## Y3Ga3Si2 (space group Cmcm)
r2SCAN results
nearest neighbours (Ga–Ga): 2.35 Å
nearest neighbours (Ga–Si): 2.40 Å
nearest neighbours (Y–Ga): 2.92 Å
nearest neighbours (Y–Si): 2.95 Å

## K7(P6O18)(NO3)·H2O (space group P1)
r2SCAN results
bulk modulus: 28 GPa

## CaInGaO4 (space group Cmcm)
r2SCAN results
mean Bader charge (Ca): 1.61 e
mean Bader charge (In): 1.85 e
mean Bader charge (Ga): 1.88 e
mean Bader charge (O): -1.33 e

## La2N (space group P-3m1)
r²SCAN+rVV10 results
nearest neighbours (La–N): 2.56 Å

## Ca2(O2)F2 (space group C2/m)
r2SCAN results
gap slope with pressure: -1.7 meV/GPa
calculated gap slope with log volume: 0.15 eV
calculated least direct gap slope with log volume: -0.71 eV
hydrostatic bulk modulus: 90.6 GPa

## Zr3Bi (space group P2_1/m)
r2SCAN results
states at the Fermi level per eV per atom of its element (Zr 4d): 0.93
states at the Fermi level per eV per atom of its element (Bi 6s): 0.016
states at the Fermi level per eV per atom of its element (Bi 6p): 0.17

## Sc2Au (space group P-62m)
r2SCAN results
resistivity times mean free path along worst axis: 44.3 ×10⁻¹⁶ Ω m²

## CuBr3 (space group P-1)
HSE06 results
calculated band gap: 0.09 eV